Simulation summary

- Cd3SeTe2 (I-4m2): PBEsol heat of formation -0.4 eV/atom